When CaHfN2 (11-20) (R-3m, #166) (t_film = 11.4 Å) is calculated with HSE12s, the calculated band gap is 1.7 eV. We ran PBEsol on NbCo (010) (Pnma, #62) (t_film = 5.9 Å) and found that its surface energy is 2.8 J/m². When Co2Hf3Ge4 (010) (C2/m, #12) (t_film = 6.0 Å) is calculated with r²SCAN, the density of states within about 0.2 eV of the Fermi level is 0.475 states/eV per atom, the spin polarisation near the Fermi level is -6.01 % and the largest spin moment on one atom is 1.539 μB. When Cr2TiO4 (C2/c, #15) is calculated with PBE0, the calculated widest gap near the Fermi level is 3.699 eV, the calculated gap between filled and empty levels is 3.699 eV and the largest spin moment on one atom is 3.174 μB. When the (100) surface of La3CoBi (I4/mcm) (11.2 Å film) is calculated with r²SCAN, the surface energy is 0.8 J/m². When a substitutional Mn impurity at the Ir site (site 1 of 2) in TaIr (Pmma, #51) (1-in-12 replacement) is calculated with r2SCAN+rVV10, the substitution energy is 2.0 eV. We ran MACE-MPA-0 (machine-learned potential) on a neutral Ni vacancy (next to 4 Co, 4 Fe and 4 Pt) in Fe2CoPt3Ni2 (Pmmm) (32-atom cell, from the pure elements) and found that its defect formation energy is 1.7 eV. When Zr substituting for Sc (site 2 of 3) in Sc3InAl2N6 (Pm) (1 in 6) is calculated with r2SCAN+D3(BJ)-ATM, the substitution energy is 1.1 eV.